Computed values

Within the study of adsorption in HSE06+D4 (starting from r2SCAN+rVV10's structures), PdSiSe3(20-1) [#12] is found to have an E_ads of CO (HSE06+D4) of -0.15 eV.
KLaCu2Sb2S6(110) [#31] (slab: large) was studied in the study of adsorption in HSE06+D4 (starting from r2SCAN's structures), where its E_ads of CO (HSE06+D4) equals -0.84 eV.
Within the study of adsorption in HSE06+D4 (starting from r2SCAN+rVV10's structures), the (101) surface of Ag2In2Te3S [C2] is found to have an E_ads of CO (HSE06+D4) of -0.32 eV.
The (001) surface of AgCu2TaSe4 [P-42m] (slab: large) was studied in the study of adsorption in HSE06+D4 (starting from r2SCAN's structures), where its E_ads of CO (HSE06+D4) equals -0.90 eV.
The (001) surface of Sr2LaCuNi2Mo2O12 [P21] was studied in the study of adsorption in HSE06+D4 (starting from r2SCAN's structures), where its E_ads of CO (HSE06+D4) equals -1.08 eV, its E_ads of H2O (HSE06+D4) equals -1.16 eV and its CO adsorption energy minus H2O adsorption energy using HSE06 with Grimme's D4 dispersion correction equals 0.08 eV.
Within the study of adsorption in HSE06+D4 (starting from r2SCAN+rVV10's structures), the (103) facet of beryllium gallium selenide (BeGa2Se4) [#121] is found to have an E_ads of CO (HSE06+D4) of -0.76 eV.
The (11-20) surface of NaCuSe [P63/mmc] was studied in the study of adsorption in HSE06+D4 (starting from r2SCAN's structures), where its E_ads of CO (HSE06+D4) equals -0.81 eV.
Within the study of adsorption in HSE06+D4 (starting from r2SCAN+rVV10's structures), As2TeSe2(100) [#12] is found to have an E_ads of CO (HSE06+D4) of -0.19 eV.
The (100) facet of nickel palladium silicide (Ni3Pd2Si5) [#14] was studied in the study of adsorption in HSE06+D4 (starting from r2SCAN's structures), where its E_ads of CO (HSE06+D4) equals -0.61 eV.
The (100) surface of MnAl2O4 spinel [Fd-3m] (slab: large) was studied in the study of adsorption in HSE06+D4 (starting from r2SCAN's structures), where its E_ads of CO (HSE06+D4) equals -0.60 eV.
Within the study of adsorption in HSE06+D4 (starting from r2SCAN's structures), the (0001) facet of silver scandium zirconium telluride (AgScZr2Te6) [#162] is found to have an E_ads of CO (HSE06+D4) of -0.66 eV.
NiGeO3(0001) [#148] (slab: large) was studied in the study of adsorption in HSE06+D4 (starting from r2SCAN's structures), where its E_ads of CO (HSE06+D4) equals -0.55 eV.
The (10-14) facet of magnesium titanium nitride (MgTiN2) [#166] (slab: large) was studied in the study of adsorption in HSE06+D4 (starting from r2SCAN+rVV10's structures), where its E_ads of CO (HSE06+D4) equals -0.46 eV.
Within the study of adsorption in HSE06+D4 (starting from r2SCAN+rVV10's structures), the (100) facet of cesium zirconium tin telluride (Cs2ZrSnTe4) [#57] is found to have an E_ads of CO (HSE06+D4) of -0.25 eV.
Within the study of adsorption in HSE06+D4 (starting from r2SCAN's structures), BaAg2SiO4(010) [#23] (slab: large) is found to have an E_ads of CO (HSE06+D4) of -0.73 eV.
The (111) facet of cuprite (Cu2O) was studied in the study of adsorption in HSE06+D4 (starting from r2SCAN's structures), where its E_ads of CO (HSE06+D4) equals -1.47 eV, its E_ads of H2O (HSE06+D4) equals -1.07 eV and its CO adsorption energy minus H2O adsorption energy using HSE06 with Grimme's D4 dispersion correction equals -0.40 eV.